Simulation summary

Calculations on gaseous MoClI (name: chloroiodomolybdenum) with binary-encounter-Bethe (BEB) theory on Hartree-Fock orbitals with an ωB97M-V threshold (remark: not checked against measurements; Hartree-Fock's electronic state may differ from DFT's) yield a rate coefficient for ionization by electron impact (Maxwell–Boltzmann distribution, k_BT_e = 2 eV) of 5.8e-16 m³/s, a rate coefficient for ionization by electron impact (Maxwell–Boltzmann distribution, k_BT_e = 3 eV) of 4.3e-15 m³/s, a rate coefficient for ionization by electron impact (Maxwell–Boltzmann distribution, k_BT_e = 5 eV) of 2.5e-14 m³/s and a rate coefficient for ionization by electron impact (Maxwell–Boltzmann distribution, k_BT_e = 10 eV) of 1.1e-13 m³/s. With rev-vdW-DF2//r²SCAN+rVV10, we obtain for the reaction aniline → C6H6N* + H* (by C-H scission) on Ru(0001) surface with a full monolayer of hydrogen adsorbed at fcc sites (1.01 nm² cell) (remark: r2SCAN+rVV10 missed its lab check on barriers) a transition-state energy relative to the adsorbed state of 2.17 eV and an ETS − E(separated reactants) of 1.49 eV. With rev-vdW-DF2, we obtain for *SiClCH₃ → *CH₃ + *SiCl on the Si-terminated (112) facet of tetragonal-phase MoSi₂ (remark: this method missed its lab check) a barrier height from the adsorbed reactant to the transition state of 1.25 eV. Calculations on the 4H polytype of SiC (P6₃mc) in which antimony occupies 1.56% of the carbon sites (7.6×10²⁰ dopants per cm³) (periodic array of neutral dopants, site beside 4 Si (hexagonal), at the undoped r2SCAN lattice, site symmetry 3m, no spin-orbit coupling) with TASK on r²SCAN geometries (remark: not checked against measurements; another form is close in energy, and other methods may prefer it; the valence band edge is ill-defined) yield a calculated average position of the impurity-derived gap band with respect to the valence band top of 0.24 eV, a calculated lower edge of the in-gap impurity band relative to the VBM of 0.13 eV, a calculated highest energy of the in-gap dopant band relative to the VB edge of 0.37 eV, a fractional occupancy f of the in-gap impurity band of 100 %, a Sb site-projected character of the impurity band (IB) within the bandgap of 27 % and a contribution of the atoms neighboring Sb to the in-gap impurity band of 10 %.